DFT results

With transition-state theory on RPBE with r2SCAN+rVV10's prefactor, we obtain for a single W adatom on Ag-substituted Mo(110) (Ag in 1/4 of the top layer) (remark: not checked against measurements; the adatom is metastable, as it's lower once it enters or rearranges the surface; the added element's arrangement is assumed; the prefactor is assumed, and may be tenfold off) a rate per path of exchange with a surface atom (25 °C) of 3.6e-12 s⁻¹, a rate per path of exchange with a surface atom (100 °C) of 2.2e-07 s⁻¹, a rate per path of exchange with a surface atom (250 °C) of 0.064 s⁻¹ and a rate per path of exchange with a surface atom (400 °C) of 68 s⁻¹.